Computed values

Crystal & Symmetry & Method & Remark & ΔH$_{mix}$ relative to BeTe (F-43m) and BeSe (F-43m) [meV/atom] \\
\hline
ordered BeTe$_{0.5}$Se$_{0.5}$ & P-4m2 & GFN1-xTB (tight binding) & - & 44.95 \\
ordered BeTe$_{0.75}$Se$_{0.25}$ & P-43m & PBE+D3 & doubtful: it includes the strain energy of another functional's geometry & 24.40 \\